Computed values

Q: What does HISS + transition-state theory with r²SCAN prefactors give for an O vacancy in amorphous In-Ga-Zn oxide (In:Ga:Zn = 5:1:3) (168-atom sample no. 6) (remark: a learned potential made the glass; not checked against measurements)?
A: The log10(D [cm²/s]) (q = +2, T = 100 °C) is -20.7, the log10(D [cm²/s]) (q = +2, T = 200 °C) is -16.2, the log10(D [cm²/s]) (q = +2, T = 300 °C) is -13.3 and the log10(D [cm²/s]) (q = +2, T = 400 °C) is -11.3.

Task: estimate the LAK on r²SCAN geometries result for a Zn atom (bonded to 5 O; 3.81 Å from the defect) at interstitial H (charge -1; as a hydroxyl; nearest metals Zn at 2.4 Å, Ga at 2.5 Å, Zn at 2.5 Å, Zn at 2.5 Å and Ga at 3.0 Å) in amorphous gallium zinc oxide with an atomic Ga:Zn ratio of 1:2 (remark: such values missed their lab check; a learned potential made the glass; metals trap two of the electrons, and in HSE06 such forms are almost never as stable as charge +1).
Answer: ⁶⁷Zn quadrupolar coupling constant C_Q 13.6 MHz

Q: What does r2SCAN give for an In atom (neighbours O at 2.08, 2.08, 2.20, 2.23, 2.29 and 2.50 Å; nearest metal Ga at 3.03 Å; 3.99 Å from the defect) at interstitial H (charge 0; as H on metal; nearest metals Zn at 1.8 Å, Ga at 2.2 Å, In at 2.5 Å, Ga at 3.2 Å and Ga at 3.4 Å) in a-In–Ga–Zn–O with cation ratio In:Ga:Zn = 2:3:1 (remark: a learned potential made the glass; the structure isn't a minimum in HSE06; this method's Ga and In couplings were 30 to 70% too small in two measured radicals; the isotropic part lacks core polarization; this form is never the stable one in HSE06)?
A: The isotropic ¹¹⁵In HFCC is -39.6 MHz, the ¹¹⁵In hyperfine coupling tensor principal component (smallest in magnitude) is -30.1 MHz, the ¹¹⁵In HFCC (intermediate-magnitude principal component) is -43.8 MHz and the A_max(¹¹⁵In) (hyperfine principal value of largest magnitude) is -44.8 MHz.

Task: estimate the ωB97M-V//ωB97X-D3(BJ) result for the gas-phase dissociative electron attachment e⁻ + AsH2(NMe2) → AsH(NMe2) + H⁻ (remark: not checked against measurements).
Answer: thermochemical onset at 0 K 2.08 eV

Task: estimate the HISS result for an S vacancy near the interface of amorphous HfO2 on monolayer WS2 (1.5 Å into the monolayer WS2 from interface 1, total charge 0, reaction: the S vacancy + H2 → 2 H on its cations) (remark: one path at one site in one model; not checked against measurements).
Answer: E_IS relative to neutral site + H2(g) 0.31 eV and final-state energy relative to the isolated neutral site and gas-phase H2 -0.40 eV

Q: What does HSE06 give for the Zn_i defect in silicon (Si) (most favourable atomic arrangement for each defect charge)?
A: The double donor level (+1/+2) above E_v is 0.31 eV, the pressure coefficient of the (+2/+1) transition level relative to the valence band maximum is -1 meV/GPa and the d(E_C − E_T)/dp, +2/+1 level is -17 meV/GPa.

Task: estimate the LDA result for C-substituted Hf0.5Zr0.5O2 (monoclinic, P21/c) with a C cation fraction of 3.12% (zero stress, one Zr16Hf15CO64 special quasirandom structure (SQS)).
Answer: one third of the trace of the static dielectric tensor at fixed strain 17.7, minimum principal static dielectric constant (clamped, constant strain) 15.1, intermediate principal value of the clamped static dielectric tensor 18.5 and ε_max^S (static, largest principal value) 19.6

Task: estimate the r²SCAN+rVV10 result for NH3 adsorbed on the Ir(111)(2×2)-O surface with O in fcc hollows at 1/4 ML (adsorbed without dissociation, 0.98/nm²).
Answer: net Bader charge of the adsorbate 0.25 e and change in work function on adsorption (ΔΦ) -0.95 eV

Task: estimate the HSE06 on r²SCAN+rVV10 geometries result for polar orthorhombic (Pca21) ZrO2 with Ti on 6.25% of the cation sites (clamped to the polar phase's (001) plane at +2% biaxial strain, in its own lowest orientation, one quasi-random Zr30Ti2O64 cell) (remark: not checked against measurements).
Answer: total energy relative to the ferroelectric orthorhombic (Pca2_1) film -11.9 meV per formula unit

Q: What does r²SCAN ΔSCF on r²SCAN+rVV10 geometries give for a surface As atom (bonded to 3 Ga, and to Si of the adsorbate; 0.2 Å below the adsorbate-free surface's top heavy atom) beside the adsorbed product of the step SiMe3(NMe2) → SiMe3* + NMe2* on bare GaAs(110) (coverage 0.74 per nm²) (remark: its lab check passed, but had no case like this; the product may have lower forms)?
A: The binding energy offset of the arsenic 3d5/2 photoemission peak from the substrate's own peak is 0.20 eV, the initial-state As 3d5/2 chemical shift referenced to the substrate signal is -0.01 eV and the final-state contribution to the As 3d5/2 core-level shift relative to the substrate peak is 0.21 eV.

Task: estimate the r2SCAN result for interstitial F in amorphous In-Zn oxide (In:Zn = 1:3) (charge -1, as a fluoride ion, with F bonded to Zn at 2.03 Å, Zn at 2.07 Å) (remark: a learned potential made the glass).
Answer: highest harmonic vibrational frequency of the defect atoms (host fixed) 338 cm-1 and net Bader charge of that fluorine atom -0.80 e

Task: estimate the ωB97M-V//ωB97X-D3(BJ) result for gaseous RuOCl3 (name: trichlorooxoruthenium).
Answer: Ru 4d component of the MO emptied upon vertical ionization 51 %, Cl 3p component of the MO emptied upon vertical ionization 44 %, O 2p component of the MO emptied upon vertical ionization 4 % and root-mean-square (RMS) radius of the orbital from which the electron is removed in vertical ionization 1.8 Å